[r²SCAN+rVV10] vacuum-separated ZrO₂ (010) slab containing 2 cation layers and constructed from the monoclinic structure (space group P21/c), pristine surface (remark: not checked against measurements; it may have no barrier to the lower form; only metastable): mid-film cation–anion polar displacement (in-plane magnitude) = 0.091 Å, absolute out-of-plane polar displacement of the cations with respect to the anions at mid-film = 0.030 Å